According to r²SCAN+rVV10, PtPS4 (space group P-1, #2) has a states at Fermi level with spin-orbit coupling of 0.60 per eV per atom and a cohesive energy with spin-orbit coupling of 3.77 eV/atom.
According to r²SCAN, AgPdAsO6 (space group P-31c) has a mean electron mass of 1.90 m_e.